Simulation summary

Within r2SCAN, a C-on-O substitution neighboring a C-on-O substitution in hafnia (Pca21, orthorhombic) (charge state 0, 4-fold coordinated O site, C1 symmetry) is found to have a bond length C-C (at the defect) of 1.374 Å and a net spin moment of 0 μB.